Calculated properties

formula  space group  theory  result
Mo-Ag compound Mo$_{4}$Ag  I4/m, No. 87  r2SCAN meta-GGA  DOS near E$_{F}$ (about ±0.2 eV) 0.903 states/eV per atom; orientationally averaged unscreened plasma frequency 4.571 eV; bare in-plane plasma frequency ω$_{p}$,ab 4.341 eV; Drude plasma frequency for light polarized along c 4.997 eV; mean ρ$_{0}$ × λ over crystal directions 9.810 10⁻¹⁶ Ω m²; resistivity–mean free path product in the basal plane 11.02 10⁻¹⁶ Ω m²
Ti-W-Cu compound Ti$_{2}$WCu  P4/mmm, No. 123  HSE06 hybrid DFT  DOS near E$_{F}$ (about ±0.2 eV) 0.694 states/eV per atom; ⟨v$_{F}$⟩ 4.651 10⁵ m/s